1. ordered Ba0.25Sr0.75InP (I4mm): optB88-vdW (remark: doubtful: it includes the strain energy of another functional's geometry) energy of mixing from SrInP and BaInP in the P4/nmm structure 11.33 meV/atom